monoclinic KH3PO3F (space group P21/c, no. 14) was studied in r²SCAN, where its VB1–VB2 splitting equals 0.00 eV.
Within r2SCAN+rVV10, triclinic C14H14CdN2O5 (space group P-1, no. 2) is found to have a bulk modulus B of 19 GPa.